| compound | symmetry | theory | remark | result |
|---|---|---|---|---|
| Cs2KGdI6 | Fm-3m, No. 225 | r2SCAN+rVV10 | - | valence band edge splitting ΔEv between spin channels 0.01 eV; spin splitting between the conduction band edges 0.71 eV |
| C5H10CuO6 | P21, No. 4 | r2SCAN+rVV10 | - | mean Bader charge on copper atoms 1.27 e; mean Bader charge on hydrogen atoms 0.27 e; mean Bader charge on carbon atoms 0.68 e; mean Bader charge on oxygen atoms -1.22 e |
| NiPd2Pt | P4mm, No. 99 | r2SCAN meta-GGA | - | colour parameter L* 87; a* coordinate in CIELAB color space 1; CIELAB yellow-blue coordinate b* 6; CIELAB chroma C* 6 |
| CaYAg2Ga4 | Amm2, No. 38 | r2SCAN meta-GGA | - | imaginary part of the interband dielectric function at 3 eV 14; imaginary part of the interband dielectric function at 5 eV 6.0 |
| AmZrF6 | Cmme | r2SCAN meta-GGA | - | effective mass of electrons 13.00 mₑ |
| Sr4CuAg3 | Pmm2, No. 25 | r2SCAN meta-GGA | - | bulk modulus B0 30 GPa |
| C7H5Br2NO2 | P-1, No. 2 | HSE06 hybrid DFT | - | calculated E_gap 3.65 eV |
| VSbSe4 | C2/m, No. 12 | r2SCAN+rVV10 | - | effective hole mass along a direction tilted 3° from the normal to the b–c plane 0.19 mₑ; m*h,b 1.6 mₑ; mh* (3° from c) 2.9 mₑ |
| ScTa4Mn5 | P4/mmm | r2SCAN meta-GGA | - | σ_abs/V for a small spherical nanoparticle in water at λ = 400–700 nm 9.9 μm²/μm³; σ_abs/V for a small spherical nanoparticle in water at λ = 700–1350 nm 4.2 μm²/μm³ |
| Ba2CrWO6 | I4/mmm | HSE06 hybrid DFT | - | calculated E_gap 1.71 eV |
| Cu2FeSe4 | Imma | r2SCAN meta-GGA | - | electric field gradient Vzz at Fe 2.05 ×10²¹ V/m²; EFG asymmetry parameter η at the Fe site 0.12 |
| LiSr3As2H | Pnma | r2SCAN meta-GGA | - | electric field gradient Vzz at Li 0.174 ×10²¹ V/m²; EFG asymmetry parameter η at the Li site 0.12; modulus of the lithium nuclear quadrupole coupling e²Qq/h 0.168 MHz; max. NQR freq. (Li) 0.084 MHz; electric field gradient Vzz at H -0.025 ×10²¹ V/m²; EFG asymmetry parameter η at the H site 0.11 |
| TcO3Cl | P21/c, No. 14 | r2SCAN+rVV10 shifted to the HSE06 gap | - | long-wavelength limit of the optical refractive index n∞ 2.09; electronic part of the relative permittivity (εel) 4.37; index of refraction n for 589 nm light 2.18; long-wavelength refractive-index anisotropy 0.039; refractive-index anisotropy at 589 nm 0.042; Abbe number 17 |
| CaPd3Sn2 | P6/mmm, No. 191 | r2SCAN meta-GGA | - | mean Bader basin volume V_Bader of Ca 15.4 Å^3; mean Bader basin volume V_Bader of Pd 22.4 Å^3; mean Bader basin volume V_Bader of Sn 20.8 Å^3 |
| NaCl-type americium monosulfide | - | r2SCAN meta-GGA | - | unscreened free-carrier plasma energy ħω_p 1.74 eV; lowest plasmon frequency 12.84 eV; absorptance averaged over the solar spectrum in the opaque limit 67 %; luminous transmittance of a 10 nm thick film 58 %; mean imaginary part of the interband dielectric function from 800 to 2500 nm 11 |
| LaRh2Pt | R-3m, No. 166 | r2SCAN meta-GGA | - | closest Rh–Pt contact distance 2.66 Å; closest La–Rh contact distance 3.06 Å; closest La–Pt contact distance 3.10 Å |
| CaEuH2Cl2 | P4mm, No. 99 | r2SCAN meta-GGA | - | energy above the convex hull 5 meV per atom; cohesive energy of the solid 3.68 eV per atom; calculated density 4.16 g/cm3 |
| W2MoTe4S2 | P3m1 | r2SCAN+rVV10 | - | calculated density 8.14 g/cm3 |
| Ba2ScVO6 | Fm-3m, No. 225 | HSE06 hybrid DFT | - | calculated E_gap 2.70 eV |
| MgNi2P | Cmcm, No. 63 | r2SCAN meta-GGA | - | reflection dip wavelength λ_dip 410 nm; dip reflectivity R_dip 36 % |
| Ca2HfPt4Ga3 | P-4m2, No. 115 | r2SCAN meta-GGA | - | DOS(EF) 0.51 per eV per atom |
| NaAlNb(PO4)3 | R3c, No. 161 | r2SCAN meta-GGA | - | O 2p orbital occupancy per atom 5.0; mean energy of the filled oxygen 2p states measured from the valence band edge -3.16 eV |
| CdZn4Se4S | Imm2, No. 44 | r2SCAN+SOC | - | valence-band spin-orbit splitting ΔSO 0.31 eV; spin-orbit-induced spin splitting in the valence band 0.00 meV; valence-band spin-splitting coefficient α 0.07 eV Å; conduction-band spin splitting 0.00 meV |
| MgIn3Ga3 | R-3 | r2SCAN meta-GGA | elastically unstable | calculated density 6.32 g/cm3 |